Computed values

K2InTiCl6 (space group R-3) by vdW-DF => atomic volume 30 A^3/atom
PbPdO2 (space group Imma), neutral V(Pb), 32-atom simulation cell by DFT (r2SCAN) => average nearest-neighbor outward relaxation at the defect site 0.071 Å, max. displacement of host atoms 0.124 Å
Mn2B (space group I4/mcm), vanadium atom occupying a Mn lattice site, substitution level 1/16 by DFT (r2SCAN) => substitution energy -0.9 eV
TiIrGe (space group P-62c), neutral Ge(Ir) (10-fold site), 36-atom simulation cell by SCAN => density of states within about 0.4 eV of the Fermi energy 0.445 states/eV per atom
RuCo2Ni (space group P4/mmm), neutral O interstitial, 32-atom cell by PBEsol+DMFT => largest persistent d-electron local moment in the paramagnet 0.898 μB, largest equal-time local magnetic moment of any d shell 1.683 μB
ZrTiSn2Se8 (space group P3m1), neutral Sn vacancy (site 2 of 2), 48-atom cell by BEEF-vdW (remark: doubtful: the moment doesn't fit the electron count, so bands are partly filled on this k-mesh) => net spin magnetization integrated over the cell 2.454 μB, maximum spin magnetic moment on a single atom 0.246 μB
Zr2TeSe (space group Pmc21) by optB86b-vdW => calculated bandgap 0.0 eV
La2Pd4As3Te (space group C222), Pb(As) (5-fold site), substitution level 1/9 by DFT-PBEsol => lattice parameter a 6.498 Å, unit cell dimension b 6.407 Å, unit-cell parameter c 9.846 Å, average distance from the impurity site to the 5 nearest atoms 2.782 Å, relative change in mean atomic volume 1.962 %
Lu2CCl2 (space group R-3m) by DFT (LDA) => hole conductivity effective mass (directional harmonic mean) 0.899 m0
K2ZnTe2 (space group C2/c), neutral Te(Zn), 30-atom simulation cell by DFT (r2SCAN) => average nearest-neighbor outward relaxation at the defect site 0.341 Å, max. displacement of host atoms 0.781 Å
CuSe2Br (space group P21/c), Cl substituting for Se (site 1 of 2), 1 in 16 by r²SCAN+D3(BJ) => net spin magnetization integrated over the cell 1 μB, maximum spin magnetic moment on a single atom 0.239 μB
W2TiMoS8 (space group Pmm2), neutral H(i), 24-atom simulation cell by GFN1-xTB (tight binding) (remark: doubtful: it relaxed to a cell whose proportions differ from the given one's by over 8%) => density of states within about 0.4 eV of the Fermi energy 0.288 states/eV per atom
In2Ga6Se7S, Te(Se) (site 1 of 7) in a sheet, substitution level 1/14 by MACE-MPA-0 (machine-learned potential) => substitution energy 0.5 eV
tetragonal AgGaS2, Na(Ga), substitution level 1/10 by DFT (r2SCAN) => calculated maximum bandgap in the neighbourhood of the Fermi energy 1.565 eV, calculated E_LUMO − E_HOMO 0.000 eV [measured: undoped AgGaS2 (I-42d): band gap 2.7 eV (300 K, thermal gap)]
AuAl (space group P-31m) by DFT (r2SCAN) => density of states within about 0.4 eV of the Fermi energy 0.190 states/eV per atom
RuP3 (space group P-1), Te(P) (site 4 of 6), substitution level 1/36 by hybrid DFT (HSE06) (remark: doubtful: it includes the strain energy of another functional's geometry) => substitution energy 3.4 eV
ZnPb3Se4 (space group Pm-3m) by DFT (LDA) => atomic volume 25 A^3/atom
K6AsBi(11-20) (space group P-6m2), 5.9 Å thick by HISS => electron affinity 1.6 eV
MgSc2In (space group Pmmm), neutral Sc vacancy, 32-atom cell, from the pure elements by hybrid DFT (HSE06) (remark: doubtful: it includes the strain energy of another functional's geometry) => ΔE_f 1.7 eV
In3GaAs4 (space group R3m), neutral H(i), 48-atom simulation cell by hybrid DFT (HSE06) (remark: doubtful) => net spin magnetization integrated over the cell 0.000 μB, maximum spin magnetic moment on a single atom 0.000 μB
HAlSO5 (space group C2/c), neutral H(i), pure-element reservoirs, 32-atom supercell by DFT-PBEsol (remark: doubtful: the cell's symmetry or starting geometry may have kept it from a lower structure) => ΔE_f 4.0 eV
Pd3AuSn(001) (space group C2/c), 9.2 Å thick by r²SCAN+SOC => calculated bandgap 0.0 eV
half-Heusler YbPtBi, Al(Pt), substitution level 1/16 by hybrid DFT (HSE06) (remark: doubtful) => density of states within about 0.4 eV of the Fermi energy 0.809 states/eV per atom
YSc2Te4 (space group C2/m) by hybrid DFT (HSE06) => calculated bandgap 0.0 eV
Au3Ag (space group Cmmm) by hybrid DFT (HSE06) => calculated bandgap 0.0 eV
perovskite BaSnO3, Mg(Sn), substitution level 1/8 by WC (remark: doubtful: a missing or small moment may come from starting with too little spin, or none) => net spin magnetization integrated over the cell 0.000 μB, maximum spin magnetic moment on a single atom 0.000 μB
NiCu2Sn4(010) (space group C2/m), 8.2 Å thick by hybrid DFT (HSE06) (remark: doubtful: it includes the strain energy of another functional's geometry) => E_surf 0.9 J m⁻²
Pt5PdSe12 (space group C2/m), Br(Se) (site 4 of 4), substitution level 1/24 by rVV10 => substitution energy -0.1 eV
Bi3SbTe6 (space group P21/m), (010) surface, 4.3 Å film by hybrid DFT (HSE06) => electron affinity 3.6 eV
MgVN2 (space group R-3m), (11-20) surface, 7.2 Å film by DFT-PBEsol => work function Φ 3.6 eV
SrPd2Ga (space group P63/mmc), (10-10) surface, 7.5 Å film by SOGGA (remark: doubtful) => density of states within about 0.2 eV of the Fermi energy 0.315 states/eV per atom
Rb3K2CuAs2 (space group R-3m) by DFT-PBEsol (remark: doubtful) => hole conductivity effective mass (directional harmonic mean) 1.303 m0